Simulation summary

| crystal | case | functional | remark | result |
|---|---|---|---|---|
| NF3 on alpha-cristobalite SiO2(101) bearing 4.9 surface Si-CH3 groups per nm² | coverage 0.61 × 10¹⁴ cm⁻², molecular state | HSE06-D3//r2SCAN+rVV10 | not checked against measurements; at best metastable, as a reacted form is lower in r2SCAN+rVV10 | E_ad (negative values indicate attraction to the surface) -0.11 eV |
| SiCl4 adsorbed on Si-terminated tetragonal MoSi2(112) precovered with 3.2 CH per nm² | periodic surface cell of 1.24 square nanometres | RPBE//rev-vdW-DF2 | the same calculation in rev-vdW-DF2 missed its lab check on clean surfaces | adsorption energy, with more negative values meaning stronger binding 0.24 eV; change in adsorbate binding energy from the clean surface (positive = weakened, negative = strengthened) 0.02 eV |
| AsH3 adsorbed on hydroxylated wurtzite ZnO(10-10), with 3.0 terminal OH, 3.0 bridging OH and 3.0 H2O per nm² | coverage 0.75 per nm², intact | rev-vdW-DF2//r2SCAN+rVV10 | not checked against measurements | E_ad (negative values indicate attraction to the surface) -0.26 eV |
| CO/Pd(111), clean surface | coverage 0.95 × 10¹⁴ cm⁻², molecular state | vdW-DF2 | the same calculation in r2SCAN+rVV10 missed its lab check | E_ad (negative values indicate attraction to the surface) -1.38 eV |
| BF3 adsorbed on hydroxylated α-Al2O3(0001) with 15.3 × 10¹⁴ bridging OH per cm² | coverage 0.73 × 10¹⁴ cm⁻², molecular state | HSE06-D3//r2SCAN+rVV10 | not checked against measurements | E_ad (negative values indicate attraction to the surface) -1.48 eV |
| N2O adsorbed on Ru(0001) precovered with 1.3 hfac per nm² | 1.59 nm² cell, hfac: hexafluoroacetylacetonate | optB88-vdW//rev-vdW-DF2 | the same calculation in rev-vdW-DF2 missed its lab check on clean surfaces | adsorption energy, with more negative values meaning stronger binding -1.18 eV |
| SF6 adsorbed on amorphous Si3N4 with 4.3 NH2 and 4.3 NH per nm² | coverage 0.86 per nm², intact | HSE06-D3//r2SCAN+rVV10 | not checked against measurements; one small patch, and a learned potential made the glass; the surface is metastable, as it has a lower form | E_ad (negative values indicate attraction to the surface) -0.29 eV |
| Hf(OEt)4 adsorbed on Si(100)-(2×1), with one OH and one H on each dimer, and every OH on the same side of the row | coverage 0.42 × 10¹⁴ cm⁻², molecular state | HSE06-D3//r2SCAN+rVV10 | not checked against measurements; partly dissociated, with a bond stretched by over 18%; counts from the monomer, though the vapour can be largely dimers; a bond of the surface opens | E_ad (negative values indicate attraction to the surface) -1.44 eV |